Simulation summary

amorphous InGaZnO4, O atom (bonded to 2 In and 2 Ga; 3.36 Å from the defect) at an O vacancy (charge 0; the missing O was bonded to 3 In and 1 Zn; nearest metals Zn at 1.6 Å, In at 2.0 Å, In at 2.3 Å, In at 2.5 Å and Zn at 3.0 Å) by LAK on r2SCAN geometries (remark: such values missed their lab check; a learned potential made the glass) → ¹⁷O C_Q 2.62 MHz
amorphous In-Ga-Zn oxide (In:Ga:Zn = 2:1:1), O atom (bonded to 2 In and 2 Zn at 1.90 to 2.21 Å), defect-free, quenched sample 5 by r2SCAN with semicore states (remark: such values missed their lab check; a learned potential made the glass) → ¹⁷O C_Q -1.01 MHz
amorphous mixed oxide of indium, gallium and zinc in the atomic proportions 4:1:1, O atom (bonded to 4 In; to 3 In without the defect; 2.40 Å from the defect) at an O vacancy holding one H (charge -1; as H on metal; the missing O was bonded to 4 In; nearest metals In at 1.8 Å, In at 2.0 Å, In at 2.6 Å, In at 2.8 Å and In at 3.4 Å) by r2SCAN meta-GGA (remark: such values missed their lab check; a learned potential made the glass; it may ionize in a larger cell; metals trap two of the electrons, and in HSE06 such forms are almost never as stable as charge +1) → ¹⁷O C_Q 2.45 MHz, EFG asymmetry parameter η 0.33
amorphous mixed oxide of indium, gallium and zinc in the atomic proportions 10:1:1, O atom (bonded to 2 In, 1 Ga and 1 Zn; to 2 In and 1 Ga without the defect; 3.60 Å from the defect) at interstitial H (charge +1; as a hydroxyl; nearest metals Zn at 2.4 Å, In at 2.6 Å, Ga at 2.6 Å, In at 2.7 Å and In at 2.8 Å) by HSE06 on r2SCAN geometries (remark: such values missed their lab check; a learned potential made the glass; the sign means little, as η is near 1) → ¹⁷O C_Q 3.75 MHz
amorphous mixed oxide of indium, gallium and zinc in the atomic proportions 1:1:2, O atom (neighbours Ga at 1.85 Å (which has 4 O), Zn at 1.98 Å (3 O), Zn at 2.01 Å (4 O), Zn at 2.29 Å (4 O); 2.66 Å from the defect) at an O vacancy holding one H (charge -1; as H on metal; the missing O was bonded to 1 In and 2 Zn; nearest metals Zn at 1.6 Å, Zn at 1.9 Å, In at 2.0 Å, Zn at 3.0 Å and Zn at 3.1 Å) by r2SCAN meta-GGA (remark: such values missed their lab check; a learned potential made the glass; it may ionize in a larger cell; metals trap two of the electrons, and in HSE06 such forms are almost never as stable as charge +1) → ¹⁷O C_Q -3.59 MHz, EFG asymmetry parameter η 0.70
am-In2O3, O atom (bonded to 3 In; to 4 In without the defect; 2.83 Å from the defect) at an O vacancy (charge +2; the missing O was bonded to 4 In; nearest metals In at 2.2 Å, In at 2.3 Å, In at 2.3 Å, In at 2.7 Å and In at 3.6 Å) by HSE06 on r2SCAN geometries (remark: such values missed their lab check; a learned potential made the glass; includes a lasting rearrangement of the glass) → ¹⁷O C_Q 5.63 MHz
amorphous mixed oxide of indium, gallium and zinc in the atomic proportions 5:1:6, O atom (bonded to 4 In and 1 Zn at 1.97 to 2.55 Å), quenched structure 1, no defects by HSE06 on r2SCAN geometries (remark: such values missed their lab check; a learned potential made the glass) → ¹⁷O C_Q -1.86 MHz
non-crystalline In-Zn oxide of metal composition In:Zn = 1:1, O atom (bonded to 3 In and 1 Zn; 2.04 Å from the defect) at interstitial H (charge -1; as a hydroxyl; nearest metals In at 2.6 Å, In at 2.6 Å, Zn at 2.7 Å, In at 2.7 Å and Zn at 2.7 Å) by HSE06 on r2SCAN geometries (remark: such values missed their lab check; a learned potential made the glass; the structure isn't a minimum in HSE06; it may ionize in a larger cell; metals trap two of the electrons, and in HSE06 such forms are almost never as stable as charge +1; includes a lasting rearrangement of the glass) → ¹⁷O C_Q 4.66 MHz
amorphous mixed oxide of indium, gallium and zinc in the atomic proportions 3:1:1, O atom (bonded to 3 In; 2.73 Å from the defect) at an O vacancy holding one H (charge -1; as H on metal; the missing O was bonded to 2 In and 2 Zn; nearest metals Ga at 1.6 Å, In at 1.6 Å, Zn at 2.1 Å, Ga at 3.2 Å and Zn at 3.4 Å) by LAK on r2SCAN geometries (remark: such values missed their lab check; a learned potential made the glass; it may ionize in a larger cell; metals trap two of the electrons, and in HSE06 such forms are almost never as stable as charge +1) → ¹⁷O C_Q 5.61 MHz
amorphous mixed oxide of indium, gallium and zinc in the atomic proportions 3:1:2, O atom (bonded to 4 Zn; 3.40 Å from the defect) at an O vacancy (charge +2; the missing O was bonded to 2 In and 2 Zn; nearest metals Zn at 2.1 Å, In at 2.4 Å, In at 2.5 Å, Zn at 2.5 Å and In at 3.2 Å) by LAK on r2SCAN geometries (remark: such values missed their lab check; a learned potential made the glass) → ¹⁷O C_Q -2.30 MHz
amorphous mixed oxide of indium, gallium and zinc in the atomic proportions 2:2:1, O atom (bonded to 1 In, 1 Ga and 1 Zn at 1.83 to 2.21 Å), quenched structure 3, no defects by r2SCAN meta-GGA (remark: such values missed their lab check; a learned potential made the glass) → ¹⁷O C_Q 5.74 MHz, EFG asymmetry parameter η 0.17
amorphous mixed oxide of indium, gallium and zinc in the atomic proportions 2:1:3, O atom (bonded to 2 In, 1 Ga and 1 Zn; 3.79 Å from the defect) at interstitial H (charge -1; as a hydroxyl; nearest metals Zn at 2.4 Å, Ga at 2.5 Å, In at 2.7 Å, In at 2.7 Å and In at 2.7 Å) by HSE06 on r2SCAN geometries (remark: such values missed their lab check; a learned potential made the glass; metals trap two of the electrons, and in HSE06 such forms are almost never as stable as charge +1; includes a lasting rearrangement of the glass) → ¹⁷O C_Q -1.96 MHz